Calculated properties

When interstitial Ag in amorphous Ni60Nb40 (seeded in the largest open-volume sites and relaxed, site-averaged) is calculated with RPBE on r2SCAN geometries (remark: not checked against measurements; a learned potential made the glass), the solution energy relative to bulk Ag is 1.36 eV.
When Pt_Nb in Nb4N3 (I4/mmm, No. 139) (most favorable crystallographically distinct site) is calculated with PBEsol on r2SCAN geometries (remark: not checked against measurements), the Pt impurity formation energy, referenced to bulk Pt and bulk Nb is 3.30 eV.